DFT results

| Compound | Space group | Functional | ε_1 at 633 nm | ε_2 at 633 nm |
|---|---|---|---|---|
| tetragonal TiIr₂Pt | P4/mmm | r2SCAN | 25 | 51 |
| tetragonal Mg₂Ir₅ZnP₂ | P4/mbm | r2SCAN | -0.96 | 15 |